Q: What does HSE give for CaCu2In (space group R-3m)?
A: The elastic Debye temperature is 259.8 K.